Relaxed structures from a DFT study of the Si-terminated fluorite NiSi2(111) / 7 atomic planes of N-terminated rock-salt TaN(111) / Si-terminated fluorite NiSi2(111) junction

They can include metastable forms and reference structures, such as a clean host or a free molecule. Learned potentials proposed many of the starting structures, and made any amorphous part.

The stack (N16Ni24Si48Ta12), relaxed in r2SCAN under constraints:
100
Lattice="6.4072 0 0 -3.2036 5.5488 0 0 0 47" pbc="T T F"
Si 3.926 0.592 5.643
Si 0.722 2.442 5.643
Si 3.926 4.291 5.643
Ni 1.79 0.592 6.481
Ni 4.994 2.442 6.481
Ni 1.79 4.291 6.481
Si 6.061 0.592 7.319
Si 2.858 2.442 7.319
Si -0.346 4.291 7.319
Si 1.79 0.592 8.826
Si 4.994 2.442 8.826
Si 1.79 4.291 8.826
Ni 6.061 0.592 9.664
Ni 2.858 2.442 9.664
Ni -0.346 4.291 9.664
Si 3.926 0.592 10.502
Si 0.722 2.442 10.502
Si 3.926 4.291 10.502
Si 6.042 0.593 12.013
Si 2.87 2.46 12.012
Si -0.334 4.274 12.012
Ni 3.88 0.594 12.818
Ni 0.748 2.403 12.814
Ni -2.455 4.333 12.815
Si -1.407 2.444 13.606
Si 1.795 4.293 13.601
Si 1.791 0.594 13.808
Si 3.827 0.588 15.272
Si 0.773 2.355 15.274
Si -2.435 4.371 15.269
Ni 4.997 2.441 15.8
Ni 1.79 4.29 15.791
Ni 1.789 0.583 16.513
Si 5.765 0.599 16.863
Si 3.003 2.681 16.852
Si -0.197 4.039 16.867
N 5.173 0.592 18.535
N 3.29 3.244 18.513
N 0.129 3.549 18.544
N 1.796 0.645 18.581
Ta -2.86 5.047 19.54
Ta 0.285 5.445 19.603
Ta -1.426 2.475 19.733
Ta 1.577 2.529 19.665
N 0.223 1.398 20.828
N 1.874 4.34 20.814
N 3.196 1.579 20.875
N -1.294 4.483 20.887
Ta 4.958 0.671 21.897
Ta 3.595 3.313 22.017
Ta 0.193 3.402 22.025
Ta 1.685 0.677 22.349
N 3.274 5.201 23.216
N 0.238 5.334 23.189
N 5.008 2.376 23.263
N 1.874 2.658 23.27
Ta 0.194 1.543 24.454
Ta 3.268 1.533 24.612
Ta 1.895 4.384 24.667
N 4.916 0.631 25.438
N 0.237 3.42 25.466
N 3.444 3.426 25.494
N 1.747 0.822 25.955
Ta -1.304 4.264 26.136
Si 1.554 1.045 27.779
Si 4.741 2.757 28.135
Si 1.57 4.677 28.066
Ni -0.607 4.726 28.763
Ni -0.542 0.954 28.876
Ni 2.581 2.802 28.885
Si 3.68 0.962 29.579
Si 0.453 2.847 29.602
Si 3.69 4.656 29.605
Si 5.824 0.964 31.137
Si 2.592 2.816 31.141
Si -0.604 4.678 31.094
Ni 3.676 0.966 31.975
Ni 0.456 2.836 31.99
Ni 3.681 4.66 31.992
Si 1.538 0.976 32.787
Si 4.738 2.816 32.803
Si 1.541 4.674 32.795
Si 3.677 0.973 34.302
Si 0.473 2.823 34.302
Si 3.676 4.673 34.302
Ni 1.54 0.973 35.139
Ni 4.744 2.823 35.139
Ni 1.541 4.673 35.139
Si 5.812 0.973 35.977
Si 2.609 2.823 35.977
Si -0.595 4.673 35.977
Si 1.54 0.973 37.484
Si 4.744 2.823 37.484
Si 1.541 4.673 37.484
Ni 5.812 0.973 38.322
Ni 2.609 2.823 38.322
Ni -0.595 4.673 38.322
Si 3.677 0.973 39.16
Si 0.473 2.823 39.16
Si 3.676 4.673 39.16
